formula & space group & functional & remark & result \\
\hline
TbPd2Ge & Pnma, #62 & r²SCAN & - & (ρλ)_max (worst transport axis) 50.5 ×10⁻¹⁶ Ω m² \\
Nb3Mn8In & Cm, #8 & r²SCAN & - & Drude plasma frequency 1.28 eV; root mean square (RMS) electron velocity on the Fermi surface 1.05 ×10⁵ m/s; λ × ρ_0 34.7 ×10⁻¹⁶ Ω m²; smallest principal plasma frequency 0.88 eV; maximum plasma frequency 1.76 eV; ρ × λ (best axis) 20.3 ×10⁻¹⁶ Ω m² \\
ordered Hf2.5Zr0.5N2 & C2/m, #12 & r²SCAN & - & Drude plasma frequency 3.53 eV; root mean square (RMS) electron velocity on the Fermi surface 3.97 ×10⁵ m/s; λ × ρ_0 16.6 ×10⁻¹⁶ Ω m²; smallest principal plasma frequency 2.65 eV; maximum plasma frequency 4.21 eV; ρ × λ (best axis) 11.4 ×10⁻¹⁶ Ω m² \\
Cu2ZrTe3 & P21/m & r2SCAN+rVV10 & - & real part of the relative permittivity at 633 nm 14; imaginary dielectric function ε_2(633 nm) 8.8 \\
GaSi2Te6 & C2/c & r2SCAN+rVV10 & - & orbital-resolved DOS at E_F for Ga 4s (eV⁻¹ per Ga atom) 0.017; orbital-resolved DOS at E_F for Ga 4p (eV⁻¹ per Ga atom) 0.041; orbital-resolved DOS at E_F for Si 3p (eV⁻¹ per Si atom) 0.043; orbital-resolved DOS at E_F for Te 5s (eV⁻¹ per Te atom) 0.010; orbital-resolved DOS at E_F for Te 5p (eV⁻¹ per Te atom) 0.61 \\
Bi2CoSnO6 & P21/c, #14 & r2SCAN+U & - & shear modulus μ 58.6 GPa; elastic modulus (E) 156 GPa; negative ratio of transverse to axial strain 0.33; crystallographic density D_x 8.93 g cm⁻³; modulus of hydrostatic compression 154 GPa; Ranganathan–Ostoja-Starzewski anisotropy index 0.33 \\
KNH2SeO3 & P21/c, #14 & r2SCAN+rVV10 & - & electron effective mass along the b axis 0.57 m_e; electron effective mass perpendicular to the bc plane 0.58 m_e; electron effective mass along the c axis 0.65 m_e \\
FeGeS & P21/c, #14 & r²SCAN & - & r²SCAN energy gap without spin-orbit interaction 0.53 eV \\
PaVI6 & P-31m & r2SCAN+U+rVV10 & - & conduction-band density-of-states effective mass 12 m_e; CB effective density of states at 300 K 1.1e+21 cm^-3; splitting between the lowest CB and the next like-spin CB 0.00 eV; separation between E_c↑ and E_c↓ 0.25 eV; hole effective mass 20 m_e; m_dh* 10 m_e \\
Zn2MnCl6 & C2/c, #15 & HSE06 & - & calculated energy band gap 4.95 eV \\
Ba4Mg6F19 & I23, #197 & r²SCAN & - & ⟨q_Bader⟩(Ba) 1.68 e; ⟨q_Bader⟩(Mg) 1.79 e; ⟨q_Bader⟩(F) -0.92 e \\
La4SiTe3 & P2/c, #13 & r2SCAN+rVV10 & metallic, and in good metals electrons carry most of the heat & B/G 1.87; longitudinal wave speed c_L 4.07 km/s; transverse wave speed c_T 2.27 km/s; average elastic wave velocity v_m 2.53 km/s; θ_Debye 234 K; minimal lattice thermal conductivity (k_min) 0.46 W/m-K \\
C24H26Co & P-1, #2 & r2SCAN+rVV10 & - & E_form -0.04 eV atom⁻¹ \\
Sc3Ru2PdGa3 & P-62m, #189 & r²SCAN & - & Sc 3d orbital occupancy per atom 1.8; scandium 3d band centre (filled states only, Fermi level at zero) -2.11 eV; Ru 4d orbital occupancy per atom 7.5; ruthenium 4d band centre (filled states only, Fermi level at zero) -2.09 eV; Pd 4d orbital occupancy per atom 9.2; palladium 4d band centre (filled states only, Fermi level at zero) -3.78 eV \\
SrNi2Al5 & Immm, #71 & r²SCAN & - & intensity reflection coefficient at 450 nm 50 %; intensity reflection coefficient at 550 nm 51 %; intensity reflection coefficient at 633 nm 48 %; intensity reflection coefficient at 650 nm 49 % \\
Fr2NaAmI6 & Fm-3m, #225 & r2SCAN+rVV10 & - & mean atomic volume 45.9 A^3/atom \\